As2Ga2In3Sb3 [F222], Zn_In (next to 4 As), 1 out of 9 by HSE06 hybrid DFT => calculated widest gap in the density of states around EF 0.242 eV, calculated HOMO-LUMO gap 0.000 eV
GeCr2VSe4S2 [P1] by DFT (PBEsol) => ρ_calc 5.344 g/cm³, average nearest-neighbor distance ⟨dNN⟩ 2.411 angstrom, lattice parameter along the a axis 6.256 angstrom, unit-cell edge length b 6.260 angstrom, cell parameter along the c axis 6.585 angstrom, average distance between Se and its 4 nearest neighbours 2.526 angstrom